{"compound": "U2Pd2In", "space_group": "P4/mbm", "method": "r2SCAN", "formation energy [eV per atom]": -0.45}
{"compound": "Fe3Cl8", "space_group": "P3_121", "method": "r²SCAN+U+rVV10", "formation energy [eV per atom]": -1.07}
{"compound": "lithium zinc phosphide", "space_group": "F-43m", "method": "r2SCAN", "formation energy [eV per atom]": -0.66}
{"compound": "NaLu2TaO6", "space_group": "R3", "method": "r²SCAN+rVV10", "formation energy [eV per atom]": -3.37}
{"compound": "lithium orthothiogermanate", "space_group": "I-4", "method": "r2SCAN", "formation energy [eV per atom]": -1.17}
{"compound": "Co3CdN", "space_group": "Pm-3m", "method": "r2SCAN", "formation energy [eV per atom]": 0.07}
{"compound": "SrHgBi", "space_group": "P-6m2", "method": "r2SCAN", "formation energy [eV per atom]": -0.54}
{"compound": "SrFeO4", "space_group": "I41/a", "method": "r²SCAN+U+rVV10", "formation energy [eV per atom]": -1.64}
{"compound": "Pt2ZrAl", "space_group": "P6_3/mmc", "method": "PBE", "formation energy [eV per atom]": -1.14}
{"compound": "WNi2Ir", "space_group": "Pmmn", "method": "r2SCAN", "formation energy [eV per atom]": -0.15}
{"compound": "NaNbO2", "space_group": "P6_3/mmc", "method": "r2SCAN", "formation energy [eV per atom]": -2.43}
{"compound": "Ta3Mo3B2P", "space_group": "P-62m", "system": "spin polarisation off", "method": "r2SCAN", "formation energy [eV per atom]": -0.48}
{"compound": "NaWF4", "space_group": "P2/c", "method": "r²SCAN+U", "formation energy [eV per atom]": -2.67}
{"compound": "MgMnFeCl6", "space_group": "Pnn2", "method": "r²SCAN+U", "formation energy [eV per atom]": -1.64}
{"compound": "Rb3Au3PbTe", "space_group": "R3m", "method": "r²SCAN+rVV10", "formation energy [eV per atom]": -0.48}
{"compound": "Ba2Rh3ZnP4", "space_group": "C222", "method": "r2SCAN", "formation energy [eV per atom]": -0.93}
{"compound": "Cu5Ta2S8", "space_group": "I-4m2", "method": "r²SCAN+rVV10", "formation energy [eV per atom]": -0.68}
{"compound": "Th2UO6", "space_group": "Immm", "method": "r2SCAN", "formation energy [eV per atom]": -4.01}
{"compound": "Mn2FeNbO6", "space_group": "R3", "method": "r²SCAN+U", "formation energy [eV per atom]": -2.30}
{"compound": "NaRhS2", "space_group": "P-3m1", "method": "r²SCAN+rVV10", "formation energy [eV per atom]": -0.96}
{"compound": "Li3Mg2Sn", "space_group": "P6_3/mmc", "method": "PBE", "formation energy [eV per atom]": -0.21}
{"compound": "Ba2FeO3", "space_group": "P-3m1", "method": "r²SCAN+U", "formation energy [eV per atom]": -2.18}
{"compound": "CsAgMnO3", "space_group": "P21/m", "method": "r²SCAN+U", "formation energy [eV per atom]": -1.45}
{"compound": "RhBO3", "space_group": "R-3c", "method": "PBE", "formation energy [eV per atom]": -1.52}